{"formula": "BaSrHf2O6", "sg": "P4/mmm", "case": "+1.2% shear strain between [110] and [001]", "xc": "HSE06@PBE", "theoretical direct band gap [eV]": 5.638}
{"formula": "Sr2NiCoO6", "sg": "P4/mmm, No. 123", "case": "-3.6% equibiaxial strain in (100), other strain components zero", "xc": "DFT (PBE)", "density of states N(E) averaged over approximately E_F ± 0.2 eV [states/eV per atom]": 0.793, "spin polarization P close to the Fermi level [%]": -77.33, "largest single-site spin moment (m_max) [μB]": 1.860, "E_strained − E_unstrained [meV atom⁻¹]": 34.38, "⟨σ_∥⟩ (tension positive) [GPa]": -14.82}
{"formula": "WMoS2Se2", "sg": "P-6m2, No. 187", "xc": "GFN1-xTB (tight binding)", "remark": "doubtful: it relaxed to a cell whose proportions differ from the given one's by over 8%", "average volume per atom [A^3/atom]": 18}
{"formula": "ordered InP0.5Sb0.5", "sg": "R3m, No. 160", "case": "under uniaxial strain of -2.4% in the [1-100] direction", "xc": "DFT (PBE)", "average volume per atom [A^3/atom]": 31}
{"formula": "VFeC", "sg": "P3m1, No. 156", "case": "under uniaxial strain of -0.8% in the [0001] direction", "xc": "r2SCAN meta-GGA", "density of states N(E) averaged over approximately E_F ± 0.2 eV [states/eV per atom]": 0.661, "mean carrier speed at the Fermi energy [10⁵ m/s]": 2.803, "spin polarization P close to the Fermi level [%]": 26.47, "largest single-site spin moment (m_max) [μB]": 1.813}
{"formula": "Si2CGe", "sg": "R3m, No. 160", "xc": "DFT (PBEsol)", "unit-cell parameter a [Å]": 3.357, "c-axis lattice parameter [Å]": 18.08, "ρ [g/cm3]": 3.976, "mean nearest-neighbour distance [Å]": 2.026}
{"formula": "Al3As2Sb", "sg": "I-4m2, No. 119", "case": "(001) plane strained biaxially by +2%", "xc": "DFT (PBE)", "E_strained − E_unstrained [meV atom⁻¹]": 5.847, "⟨σ_∥⟩ (tension positive) [GPa]": 1.788}
{"formula": "CoPtTe2", "sg": "P-3m1", "xc": "RPBE", "density of states N(E) averaged over approximately E_F ± 0.2 eV [states/eV per atom]": 0.753, "mean carrier speed at the Fermi energy [10⁵ m/s]": 4.061}
{"formula": "CoRhAsBi", "sg": "P3m1, No. 156", "xc": "DFT (PBEsol)", "density of states N(E) averaged over approximately E_F ± 0.2 eV [states/eV per atom]": 0.695, "mean carrier speed at the Fermi energy [10⁵ m/s]": 4.386}
{"formula": "ordered Ge0.125Si0.875", "sg": "Cm, No. 8", "case": "at 2 GPa", "xc": "BLYP", "theoretical band gap [eV]": 0.7}
{"formula": "TiGeO4", "sg": "P63mc, No. 186", "xc": "DFT (PBEsol)", "average volume per atom [A^3/atom]": 23}
{"formula": "TiCrAlC", "sg": "P3m1, No. 156", "case": "P3m1 ordering, 33% unlike pairs", "xc": "DFT (PBEsol)", "ρ [g/cm3]": 4.779, "mean nearest-neighbour distance [Å]": 2.173, "unit-cell parameter a [Å]": 2.916, "c-axis lattice parameter [Å]": 26.20}
{"formula": "Mo8N5", "sg": "Cmmm", "xc": "DFT (PBE)", "ρ [g/cm3]": 9.206, "mean nearest-neighbour distance [Å]": 2.122, "unit-cell parameter a [Å]": 5.977, "length of lattice vector b [Å]": 8.461, "c-axis lattice parameter [Å]": 5.975, "d_avg (Mo site to first-shell neighbours) [Å]": 2.140}
{"formula": "ordered ZnS0.5Te0.5", "sg": "R3m, No. 160", "case": "under uniaxial strain of +2.25% in the [0001] direction", "xc": "MACE-MPA-0 (machine-learned potential)", "remark": "without LO-TO splitting", "highest phonon wavenumber at q = 0 (without LO–TO splitting) [cm^-1]": 247}
{"formula": "CoAl7", "sg": "P2/m", "case": "+1.5% biaxial strain in the (001) plane", "xc": "EAM (force field)", "E_strained − E_unstrained [meV atom⁻¹]": 3.620, "⟨σ_∥⟩ (tension positive) [GPa]": 2.314}
{"formula": "CuAu-ordered GaP0.5As0.5", "sg": "P-4m2, No. 115", "xc": "DFT-LDA", "single-crystal elastic constant C33 [GPa]": 129.5, "single-crystal elastic constant C44 [GPa]": 63.94, "Hill-averaged Poisson ratio": 0.241, "estimated Vickers hardness (empirical correlation) [GPa]": 7.687, "polycrystalline longitudinal elastic wave velocity v_l [km s⁻¹]": 5.539, "shear sound speed (polycrystalline) [km s⁻¹]": 3.233}